Calculated properties

Ge(100)-(2×1), with one OH and one H on each dimer, and every OH on the same side of the row, after replacing 1.6 OH per nm² by Cl, removal of one surface atom as GeCl(g), 1.28 nm² cell by rev-vdW-DF2//r2SCAN+rVV10 (remark: not checked against measurements; an upper bound) → removal energy of the most easily removed site found, with surface species providing any ligands 4.01 eV
SnF$_4$(001) facet, ligand transfer F* + Ga(CH3)3 → CH3* + GaF(CH3)2, which hands CH3 to a top Sn atom (originally bonded to 6 F), 1.65 nm^2 surface supercell by rev-vdW-DF2//r2SCAN+rVV10 (remark: r2SCAN+rVV10 missed its lab check on barriers; a more strongly bound state lies off this path) → overall barrier including desorption (largest rise from any state to a later one) 0.94 eV
amorphous SiO$_2$ surface carrying 4.1 × 10¹⁴ OH/cm², band of the O-H stretch of hydrogen-bonded OH bonded to Si (the higher in wavenumber of 2 such; 2 modes per cell) at the reacting site before the step O-H* + (O)2Hf(C5H5)(NMe2)* → (O)3Hf(C5H5)* + HNMe2 (earlier: HfCp(NMe2)3 binds at O-H and loses NMe2 as HNMe2, then the grafted group loses NMe2 as HNMe2 to another O-H), supercell cross-section 1.5 nm² by r2SCAN+rVV10 (remark: such values missed their lab check in r2SCAN+rVV10; one small patch, and a learned potential made the glass) → intensity-weighted centroid of the harmonic frequencies 3612 cm⁻¹, ν̃_harm with H replaced by ²H 2632 cm⁻¹
zinc-blende CdTe (F$\bar{4}$3m), $\mathrm{Os_{Cd}}$, spin-polarized, total moment 1 μB at charge state +1 and 2 μB at charge state 0 by r2SCAN + one-dimensional multiphonon theory with HSE06 coupling (remark: the spin is unsure; from an extrapolated curve; other routes probably dominate; such values missed their lab check badly, and real capture can be far faster) → direct MPE electron capture cross section at 300 K (initial charge +1) 1e-15 cm², hole-capture cross section of the 0 charge state at 300 K, direct multiphonon process 1.5e-20 cm²
F_S in a penta-PdS$_2$ single layer without substrate by r2SCAN+rVV10 → thermodynamically stable charge state with the Fermi level at mid-gap 0.00 e
thermal ALD of MoSi2 on Mo/Si-terminated tetragonal MoSi2(110) from Mo(N(CH3)2)4, then SiCl4, then H2, doses: 10 Pa for 2 s then 100 Pa for 10 s then 100 Pa for 10 s, with 5 s purges by a mean-field microkinetic model on optB88-vdW//rev-vdW-DF2 (worse than guessing on published processes) (remark: this model missed its lab check; growth from the precursor alone may be false; the model has no sink for the precursor's carbon, so any that stays limits growth; self-limited growth, off the film's composition, with solid C favoured; the precursor alone deposits more if its residues can form a compound; growth that counts as self-limited may still rise with the dose) → net growth per cycle (GPC) of Mo at 300 °C 13 atoms/nm², net growth per cycle (GPC) of Si at 300 °C 0.97 atoms/nm²
HfSiO4 (I41/amd), F on O's site next to N on O's site, charge -1, spin 1/2, about Cs symmetry, nucleus: Si with 1 N at 1.63 Å, 2 O at 1.65 Å and 1 Si at 2.64 Å, with the most spin by PBEsol on HSE06 geometries (remark: this charge is never the stable one) → net spin within the atom's Voronoi cell 0.368 electrons
cubic Y2O3 (Ia-3), Ge on Y's site next to Ge on Y's site, charge -1, spin 1/2, on the Y site with 6 O at a mean 2.28 Å and the Y site with 6 O at a mean 2.28 Å, about C1 symmetry, nucleus: Ge with 3 O at 1.92 to 2.03 Å, part of the defect, 3.73 Å from the atom with the most spin by DD-PBE0 on HSE06 geometries (remark: this charge is never the stable one) → C$_Q$(⁷³Ge) 64.3 MHz, net spin within the atom's Voronoi cell 0.001 electrons
zinc-blende BP (F-43m), Ni on B's site, charge +1 by r²SCAN (remark: rough, as its electronic state depends on the k-points) → Ni displacement from the ideal lattice site 0.18 angstrom
ordered Hf$_{0.5}$Zr$_{0.5}$O$_2$ (Pc), $\mathrm{Ga_{Hf}}$–$\mathrm{Ta_{Hf}}$ pair, atomically ordered alloy, global-minimum geometry for each charge state q by HSE06 (remark: not checked against measurements) → shift of the defect formation energy on -1.5% hydrostatic volume change, q = -2, Fermi level pinned at the valence band maximum 87 meV, shift of the defect formation energy on +1.5% hydrostatic volume change, q = -2, Fermi level pinned at the valence band maximum -100 meV, strain-induced shift in formation energy under -2% in-plane biaxial strain on (001), q = -2, E$_F$ = E$_{VBM}$ 303 meV, strain-induced shift in formation energy under +2% in-plane biaxial strain on (001), q = -2, E$_F$ = E$_{VBM}$ -428 meV, change in defect formation energy at -1% strain under uniaxial stress along [100], charge state -2, Fermi level at the VBM 85 meV, change in defect formation energy at +1% strain under uniaxial stress along [100], charge state -2, Fermi level at the VBM -99 meV
C (Fd-3m), Al on C's site next to B on C's site, charge +1, nearly C3v symmetry, local vibrational mode: the 2nd highest of 2 by PBEsol at r2SCAN's lattice → ν$_{harm}$ 1345 cm⁻¹
gas-phase dissociative electron attachment e⁻ + NbCl4(NEtMe) → NbCl3(NEtMe)⁻ + Cl by ωB97M-V//ωB97X-D3(BJ) (remark: not checked against measurements) → reaction threshold energy from thermochemistry at 0 K 1.17 eV
orthorhombic HfO$_2$ (Pca2$_1$), $\mathrm{Si_{Hf}}$–$\mathrm{O_{i}}$ pair, charge +1, spin 1/2, about C1 symmetry, nucleus: Hf with 8 O at 2.03 to 2.87 Å, 2.87 Å from the atom with the most spin by PBEsol on HSE06 geometries (remark: the electron may be partly the host's own; the isotropic part lacks core polarization) → isotropic hyperfine coupling constant of ¹⁷⁷Hf -2.09 MHz, ¹⁷⁷Hf anisotropic hyperfine parameter b (A∥ = a + 2b) 0.96 MHz
near-interfacial O_i defect in the a-HfO$_2$/single-layer MoS$_2$ heterostructure, 5.5 Å into the amorphous HfO2 from interface 1, bonded to 1 Hf + 1 O at charge +1, bonded to 3 Hf at charge -2, Fermi level at the VBM of monolayer MoS2, against O2 molecules by HSE06+D3(BJ) (remark: one site in one model; includes a wider rearrangement of the stack; the defect moves or rebonds away from this site; its depth differs with its charge; not checked against measurements) → defect formation energy E$_f$ for q = -1 2.23 eV, defect formation energy E$_f$ for q = -2 3.16 eV
single interstitial Ti atom in a-LaAlO$_3$, q = +4, cell-to-cell mean by r²SCAN (remark: a learned potential made the glass) → Bader charge of Ti at the transition state of migration 2.22 e, total spin magnetic moment at the top of the migration barrier 0.0 Bohr magnetons, distance between Ti and the closest neighboring atom in the activated state of migration 1.77 angstrom, host strain energy at the saddle point of the hop 12.59 eV
interstitial H in a non-crystalline In-Ga-Sn mixed oxide (In:Ga:Sn = 4:1:1 by moles of metal), E$_F$ at CBM, ½H$_2$ as reference state, 155-atom structure no. 5 by r²SCAN (remark: a learned potential made the glass; the activation energy is too high, to judge by measurements on In-Ga-Zn oxides) → E$_f$ + E$_m$ (lowest formation energy, long-range migration barrier), q = +1 -0.30 eV
one adsorbed W atom on a (110)-oriented Cu substrate compressed by 1.5% along both in-plane directions by r2SCAN+rVV10 (remark: the adatom is metastable, as it's lower once it enters or rearranges the surface; the adatom is partly embedded, or the surface buckles under it) → shortest adatom–Cu bond length at the global-minimum site 2.43 angstrom, Δz from the clean surface's topmost atom, at the most stable binding site 0.71 angstrom, Bader charge at the lowest-energy site 0.41 e, adatom spin moment magnitude (Hirshfeld) at the preferred adsorption site 2.05 Bohr magnetons
hexagonal La2O3 (P-3m1), interstitial O next to interstitial O, charge -2, on the O site with 6 La at 2.73 Å by r²SCAN → Bader charge on a single La atom at 4.2 Å from the defect centre 2.06 e, Bader charge on a single La atom at 4.3 Å from the defect centre 2.09 e, Bader charge on a single La atom at 4.7 Å from the defect centre 2.06 e, Bader charge on a single O atom at 4.8 Å from the defect centre -1.35 e, Bader charge on a single La atom at 4.9 Å from the defect centre 2.08 e, Bader charge on a single La atom at 6.1 Å from the defect centre 2.06 e
amorphous multicomponent oxide with In, Ga and Zn cations in a mole ratio of 2:1:3, O atom (bonded to 2 Ga and 1 Zn; 3.88 Å from the defect) at interstitial H (charge -1; as H on metal; nearest metals Ga at 1.6 Å, In at 2.1 Å, In at 2.9 Å, Zn at 3.4 Å and Ga at 3.7 Å) by HSE06 on r2SCAN geometries (remark: such values missed their lab check; a learned potential made the glass; usually not the lowest form at this charge; includes a lasting rearrangement of the glass) → ¹⁷O quadrupole coupling C_Q (eQV_zz/h) 4.94 MHz
w-GaN with 2.08% P on the anion sublattice, stress-free conditions, Ga$_{48}$PN$_{47}$ computational cell, concerted polarization reversal of the whole cell via the layered hexagonal geometry by r2SCAN+rVV10 → volume per cation at the transition state 22.65 Å³, (c/a)_TS 1.441, calculated bandgap energy (at the transition state) 1.80 eV
bare Au(111), Si atom (in ClH2Si; bonded to 2 H and Cl, and to Au of the surface) of the adsorbed product of the step SiH2Cl2 → SiH2Cl* + Cl*, coverage 0.86 per nm² by r2SCAN ΔSCF on r2SCAN+rVV10 geometries (remark: not checked against measurements; the real surface's full reconstruction is left out; the product may have lower forms) → vacuum-referenced Si 2p3/2 binding-energy shift (work function of the adsorbate-free surface added) vs. gas-phase SiH$_2$Cl$_2$ (Si bonded to 2 H and 2 Cl) -3.60 eV, initial-state ΔBE of Si 2p3/2 (reference: Si bonded to 2 H and 2 Cl in SiH$_2$Cl$_2$ vapor, work function of the adsorbate-free surface added) -0.54 eV, final-state (screening) part of the Si 2p3/2 shift (relative to Si bonded to 2 H and 2 Cl in gaseous SiH2Cl2, after adding the adsorbate-free surface's work function) -3.06 eV
bare ruthenium (0001) substrate, band of the in-plane vibration of H bonded to three Ru (the lower in wavenumber of 2 such; one mode per cell) at the reacting site after the step C5H5* → C5H4* + H* (earlier: Cp is adsorbed alone), supercell cross-section 1.0 nm² by rev-vdW-DF2 (remark: not checked against measurements; the product may have lower forms) → absolute IR intensity A per cell (E-field perpendicular to the surface) 0.0 km/mol
Si(111) with a monolayer of Cl (one on each outermost Si atom), etch step (*Si)3SiCl + NH3(g) → (*Si)3Si(NH2) + HCl(g) (NH3 replacing Cl), supercell cross-section 1.15 nm² by transition-state theory on HSE06-D3(BJ)//r2SCAN+rVV10 (remark: r2SCAN+rVV10 missed its lab check on barriers) → log10 of the reaction rate per free site in s⁻¹ from the gas phase at 1 Torr and 25 °C -13.1, log10 of the reaction rate per free site in s⁻¹ from the gas phase at 1 Torr and 250 °C -6.9, log10 of the reaction rate per free site in s⁻¹ from the gas phase at 1 Torr and 600 °C -3.5, log10 of the rate constant in s⁻¹ for passage from the adsorbed state through the TS at 25 °C -6.6
orthorhombic TiSi$_2$ (Cmcm), free-standing (010) nanofilm (thickness 2.93 nm), 21 atomic layers thick, Si surface and Ti subsurface layers on each side, 1.99 Å apart before relaxation by RPBE on rescaled r2SCAN geometries (remark: not checked against measurements) → formation energy per atom relative to the bulk compound at 0 K (chemical potential of excess atoms taken from silicon in the diamond structure) 0.096 eV per atom, E$_{excess}$/A$_{nominal}$ at 0 K (surplus atoms vs. diamond Si) 1.56 J m-2